When a Ga atom (bonded to 4 O; 3.70 Å from the defect) at interstitial H (charge -1; as H on metal; nearest metals Zn at 1.6 Å, Zn at 1.7 Å, In at 3.2 Å, In at 3.2 Å and Ga at 3.3 Å) in amorphous InGaZnO4 is calculated with r²SCAN (remark: not checked against measurements; a learned potential made the glass; usually not the lowest form at this charge; without the cell's charged background, about 0.2 eV higher per unit of positive charge; with the core hole its sign may differ), the initial-state contribution to the Ga 1s binding energy shift from the average over Ga atoms in the defect-free film is 0.57 eV and the initial-state Ga 1s core-level binding energy shift relative to the same atom in the defect-free structure is 0.01 eV.